First-principles data

Co₂HfSi₂ (#139), strontium at the hafnium position, substitution level 1/5 by r2SCAN meta-GGA -> length of lattice vector a 3.756 angstrom, lattice parameter c 9.579 angstrom, doped-site bond distance d_avg, averaged over the 16 nearest neighbours 3.001 angstrom, relative variation of the volume per atom 3.411 %